First-principles data

Cr4Al (space group I4/m), (110) face, 4.5-Å-thick slab by rMGGAC (remark: doubtful) → net magnetic moment μ 0.2 Bohr magnetons per atom
Rh2AgGa2 (space group P4/mbm), (100) face, 10.6-Å-thick slab by optPBE-vdW → E_vac − E_F 4.7 eV
YMn6Ge6 (space group P6/mmm), (10-11) face, 11.6-Å-thick slab by r2SCAN → surface energy per unit area 1.3 J/m^2
Ba2OsInO6 (space group Fm-3m), substitutional Rb on the Ba site (Rb(Ba)), substituted fraction x = 1/6 by r2SCAN (remark: not the ground state) → net magnetic moment of the simulation cell (spin only) 8 μB, highest spin moment of any atom 1.477 μB
GeSi4C2 (space group Cm), neutral vacant Si site (Va(Si)) (site 6 of 8), 42-atom cell, μ_i = μ_i(pure element) by r2SCAN (remark: doubtful) → ΔE_f -1.1 eV
Ta5TiIn2 (space group I4/mmm) by PBEsol → calculated E_gap 0.0 eV
Sr2PdAl (space group R3m), (11-20) surface, 17.4 Å film by HSE03 → N(E) within ~0.2 eV of E_F 0.681 states/eV per atom
Sr3Mg4Au4 (space group Immm) by r2SCAN → N(E) within ~0.4 eV of E_F 0.461 states/eV per atom
TiWMoAl9 (space group Fmm2), neutral vacant Al site (Va(Al)) (next to 8 Al, 1 Mo, 1 Ti and 2 W), 36-atom cell, μ_i = μ_i(pure element) by optB88-vdW (remark: doubtful: it includes the strain energy of another functional's geometry) → ΔE_f 0.6 eV
Y2MnZrS6 (space group R3), neutral Zr-on-Y antisite (Zr(Y)) (site 2 of 2), 30-atom simulation cell by PBEsol+DMFT → largest local d moment surviving at long times in the paramagnet 4.753 μB, highest instantaneous on-site magnetic moment of the d electrons 4.780 μB
ordered FeAsTe0.25Se0.75 (space group P1) by HSE06 → calculated E_gap 1.7 eV
La2Pd4AgSb3 (space group C222), substitutional As on the Sb site (As(Sb)) (5-fold site), substituted fraction x = 1/9 by PBEsol → ΔE_sub -0.1 eV
TiNbGe (space group P4/nmm) by PBEsol → average volume per atom 16 A^3/atom
ZrAuZn2 (space group Cmcm) by r2SCAN → length of lattice vector a 6.345 Å, cell parameter along the b axis 9.776 Å, c lattice constant 4.363 Å, mass per unit volume 10.28 g/cc, mean distance to the closest neighbouring atom 2.729 Å, average nearest-neighbor distance around Au (CN = 12) 2.884 Å
HgAsP (space group R3m) by r2SCAN → compression modulus 24 GPa
Ti2Ir2CoCuAl2 (space group P-4m2), neutral vacant Co site (Va(Co)), 32-atom cell, μ_i = μ_i(pure element) by r2SCAN → ΔE_f 0.9 eV
Ag3Hg (space group Pm-3m), substitutional Sn on the Hg site (Sn(Hg)), substituted fraction x = 1/8 by HSE06 → N(E) within ~0.4 eV of E_F 0.220 states/eV per atom
CaMn2NP (space group Cmcm), (100) surface, 7.1 Å film by HSE06 → calculated E_gap 0.0 eV
ZnWF6 (space group R-3) by LDA+U → N(E) within ~0.4 eV of E_F 1.010 states/eV per atom
AgHg2AlSe4 (space group I-42m), (100) face, 6.0-Å-thick slab by r2SCAN → surface energy per unit area 0.3 J/m^2
CsCl-type PdAl, substitutional Mo on the Pd site (Mo(Pd)), substituted fraction x = 1/16 by PET-OMAD-S (machine-learned potential) → ΔE_sub 1.7 eV
LiCdPSe4 (space group I-4), (100) face, 12.4-Å-thick slab by HSE06 → mean distance to the closest neighbouring atom 2.302 Å, distance between the top and bottom atomic planes of the slab 12.17 Å, shortest interatomic distance 2.133 Å
PtTeSe4, neutral vacant Se site (Va(Se)) (next to 2 Pt and 1 Te) in a sheet, 36-atom simulation cell by HSE06 → EA 4.8 eV
CrSi (space group P4/nmm), neutral vacant Si site (Va(Si)), 32-atom simulation cell by r2SCAN → average outward displacement of the defect's nearest neighbors -0.025 Å, largest displacement magnitude among host-lattice atoms 0.181 Å